First-principles data

| Formula | Symmetry | Theory | Electron-phonon coupling λ |
|---|---|---|---|
| Sr2PaN2 | P-3m1 | linear response in PBEsol | 0.39 |
| SrPtGe2As | I4mm | linear response in PBEsol | 0.31 |